Calculated properties

Q: What does r2SCAN+U+rVV10 give for CsYMnI6 [P312]?
A: The μ_Mn is 4.64 μB.